{"compound": "CGe2Sn3", "space_group": "P3m1", "system": "neutral Ge-on-C antisite defect, relative to the pure elements, supercell of 24 atoms", "method": "PBEsol", "defect formation energy [eV]": -2.76}